Computed values

compound & space group & system & theory & remark & result \\
\hline
CoNiSi4 & P4/mmm & - & PBE+D2 & - & density of states within about 0.2 eV of the Fermi level 0.198 states/eV per atom \\
LaFe3Si2 & P6/mmm & in the ferromagnetic phase & LDA & doubtful: it includes the strain energy of another functional's geometry & formation energy -0.5 eV per atom \\
PbZnSSe & R3m & - & WC & - & mean electron effective mass 0.43 electron masses \\
VMoSeTe3 & - & ultrathin sheet & PBE & - & density of states within about 0.2 eV of the Fermi level 0.628 states/eV per atom; spin polarisation near the Fermi level -16.17 %; largest spin moment on one atom 0.492 μB \\
GdZnTl & P6_3/mmc & - & r2SCAN & - & net magnetic moment 2.5 μB per atom \\
kieserite-type H2FeSO5 & - & strained +2.25% in shear between [100] and [010] & PBEsol & not the ground state & net magnetic moment 0.4 μB per atom \\
MgGeO3 & C2/m & +2% biaxial strain in the (001) plane, other dimensions held & PBEsol & doubtful & energy relative to the unstrained cell 7.341 meV/atom \\
PdNi7Ge7Si & Pm & biaxial ε_∥ = -1.6%, (001) plane & PBEsol & - & density of states within about 0.4 eV of the Fermi level 0.360 states/eV per atom \\
WGeSi2O8 & P3m1 & - & PET-OMat-S (machine-learned potential) & - & lowest optical phonon at the zone centre (negative if imaginary) -145.9 cm⁻¹ \\
Cd3BeS3Se & R3m & - & PBEsol & - & elastic constant C33 109.7 GPa; elastic constant C44 20.34 GPa; Poisson's ratio (Hill average) 0.343; longitudinal speed of sound in a polycrystal 4.469 km/s; transverse speed of sound in a polycrystal 2.183 km/s; elastic Debye temperature 258.9 K \\
Ba2CaHf3O9 & Amm2 & - & PBE & - & mean electron effective mass 0.60 electron masses \\
TiNb & Cmmm & - & PBEsol & - & density of states within about 0.2 eV of the Fermi level 1.721 states/eV per atom; mean Fermi velocity 3.574 10⁵ m/s \\